First-principles data

crystal	case	method	remark	result
an isolated pair of neutral Li and Y atoms	lowest electronic state found, spin-unrestricted	scalar-relativistic CCSD(T)	unlike r2SCAN's	net number of unpaired spins (0.4 Å apart) 2
antipolar orthorhombic (Pbca) HfO2 with Al on 6.25% of the cation sites and F on 3.12% of the anion sites	stress-free, one quasi-random Hf30Al2O62F2 cell	DFT (r2SCAN)	not checked against measurements	energy relative to the polar Pca21 phase 3.0 meV per formula unit